Dy6H8S5 (R-3m, #166) was studied in r2SCAN+rVV10 with independent particles and HSE06's gap, where absorption reaches 1 per μm, where its absorption onset (α = 1 μm⁻¹) equals 2.16 eV.
Within r2SCAN with independent particles and HSEsol's gap, where absorption reaches 1 per μm, HgZnAs4 (Pc, #7) (gap: own, wavelength: 1064, thickness: 500) is found to have an absorption onset (α = 1 μm⁻¹) of 1.35 eV.